Simulation summary

Compound  Space group  Method  Formation enthalpy [eV per atom]
InCu2Zr  Pmmm, No. 47  HSE06 hybrid DFT  -0.09